Computed values

When Mg4IrRhGe2 [P-6m2, #187] is calculated with DFT-r2SCAN, the formation energy is -0.52 eV per atom.
We ran optB88-vdW on NaGaIn2Cl6 [R-3, #148] and found that its formation energy is -1.56 eV per atom.
We ran DFT-PBEsol on Li2HF [C2/m, #12] and found that its formation energy is -1.69 eV per atom.
We ran DFT-r2SCAN on Zr3S2Se4 [P-3m1, #164] (remark: doubtful: it includes the strain energy of another functional's geometry) and found that its formation energy is -1.65 eV per atom.
We ran DFT-PBEsol on Cu4Al [C2/m, #12] and found that its formation energy is -0.16 eV per atom.
We ran optB86b-vdW on Pb4SSe2Te [R3m, #160] (remark: doubtful: it includes the strain energy of another functional's geometry) and found that its formation energy is -0.56 eV per atom.
We ran DFT-PBEsol on SrCd2Ag3 [P6/mmm] and found that its formation energy is -0.22 eV per atom.
When La2CuNi2 [Immm, #71] is calculated with DFT-HSE06, the formation energy is -0.26 eV per atom.
When Ti2AlN [P63/mmc] is calculated with DFT (LDA), the formation energy is -1.42 eV per atom.
When NaAgZnSnS4 [I-4, #82] is calculated with DFT-HSE06 (remark: doubtful: it includes the strain energy of another functional's geometry), the formation energy is -0.70 eV per atom.
When Hf2PtS4Se2 [P3m1, #156] is calculated with MACE-MPA-0+D3(BJ) (machine-learned potential), the formation energy is -1.21 eV per atom.
We ran DFT (LDA) on AlPS2TeSe [P1, #1] and found that its formation energy is -0.41 eV per atom.
When Mo3RuN4 [P-3m1, #164] is calculated with DFT-r2SCAN, the formation energy is -0.25 eV per atom.
We ran DFT-r2SCAN on Ag2MnGeS4 [I-4, #82] and found that its formation energy is -0.55 eV per atom.
We ran rVV10 on Zn2MnI6 [P-31m, #162] and found that its formation energy is -0.78 eV per atom.
In experiments on CrB2 (P6/mmm), the formation enthalpy is -125.4 kJ/mol (298 K). We ran WC on chromium diboride (CrB2) [P6_3/mmc, #194] (remark: doubtful: it includes the strain energy of another functional's geometry) and found that its formation energy is -0.46 eV per atom.
We ran DFT-r2SCAN on Ba2SrBr6 [P-62m, #189] and found that its formation energy is -2.63 eV per atom.
We ran SevenNet-0 (machine-learned potential) on cesium auride oxide (Cs3AuO) [Pm-3m, #221] and found that its formation energy is -0.70 eV per atom.
We ran DFT-PBEsol on Cs4BeAs2 [R-3m, #166] and found that its formation energy is -0.40 eV per atom.
We ran DFT-PBEsol on Ga3PAs2 [Imm2, #44] and found that its formation energy is -0.34 eV per atom.
We ran MACE-MPA-0 (machine-learned potential) on TiPdNiAl [F-43m, #216] and found that its formation energy is -0.65 eV per atom.
We ran DFT-PBEsol on CsVOBr4 [C2, #5] and found that its formation energy is -1.49 eV per atom.
When MoAu3 [Pmmn, #59] is calculated with DFT-HSE06 (remark: doubtful), the formation energy is 0.34 eV per atom.
When Cs2SrMnI4Br2 [I4/mmm, #139] is calculated with r2SCAN+rVV10, the formation energy is -1.90 eV per atom.